Calculated properties

optB88-vdW run on (100)-oriented Pt5Cu surface (space group C2/m), 11.6 Å thick finished: N(E) within ~0.2 eV of EF = 1.305 states/eV per atom
HSE06 run on (010)-oriented Ir3B2 surface (space group Fdd2), 9.0 Å thick finished: N(E) within ~0.2 eV of EF = 0.374 states/eV per atom